Computed values

Task: estimate the r2SCAN+U result for Ca2Mo3O8 (space group P-1).
Answer: nearest neighbours (Mo–O) 1.92 Å and nearest neighbours (Ca–O) 2.32 Å

Task: estimate the r²SCAN result for Zn2ScSbO6 (space group R3) (at 600 K).
Answer: frequency below which heat is carried (50%) 61 cm-1 and frequency below which heat is carried (90%) 267 cm-1

Task: estimate the r2SCAN+rVV10 result for Y2TeSe2 (space group Immm).
Answer: volume 32 Å³/atom

Q: What does HSE06 give for electrons as charge carriers in HoCuGe (space group P6_3/mmc)?
A: The Seebeck coefficient at 300 K (doping 1e+18 per cm³) is -12 μV/K, the Seebeck coefficient at 300 K (doping 1e+19 per cm³) is -12 μV/K, the Seebeck coefficient at 300 K (doping 1e+20 per cm³) is -12 μV/K and the Seebeck coefficient at 300 K (doping 1e+21 per cm³) is -12 μV/K.